Computed values

PbZrO3 (space group Pm-3m), at 5 GPa by r²SCAN -> bulk modulus B 192 GPa; vs experimental value: PbZrO3 (orthorhombic (I), Pbam) at ambient pressure: bulk modulus 154 GPa (K0' fixed at 4, Birch-Murnaghan fit, X-ray diffraction)